First-principles data

At the r²SCAN level, double perovskite Sr₂InOsO₆ shows a formation energy per atom of -2.23 eV per atom.
At the r2SCAN+U level, V12O29(O2) (space group Pm) shows a formation energy per atom of -2.21 eV per atom.
At the r²SCAN level, La₃Pt₂Sn₃ (space group Cmcm, #63) shows a formation energy per atom of -1.09 eV per atom.
According to r2SCAN+rVV10, ordered Cs₀.₅Na₀.₅AgTe (space group P6̄m2, #187) has a formation energy per atom of -0.66 eV per atom.